1. amorphous InGaZnO4, Zn atom (bonded to 5 O; 3.65 Å from the defect) at interstitial H (charge +1; as a hydroxyl; nearest metals Ga at 2.4 Å, In at 2.6 Å, Ga at 2.8 Å, Ga at 2.9 Å and Zn at 3.0 Å): HSE06 on r2SCAN geometries (remark: such values missed their lab check; a learned potential made the glass; includes a lasting rearrangement of the glass) quadrupole coupling C_Q of ⁶⁷Zn -21.0 MHz